Simulation summary

[r²SCAN] Al2S3 in C2/m (remark: without LO-TO splitting): top zone-centre optical mode = 498 cm^-1